Computed values

formula  symmetry  system  functional  nearest-neighbour Gd–Sb distance, charge state 0 [Å]  displacement of Gd from the lattice site in charge state 0 [Å]
GaAlSb2  #115  point defect Gd(Al), ordered alloy  HSE06  2.93  2.25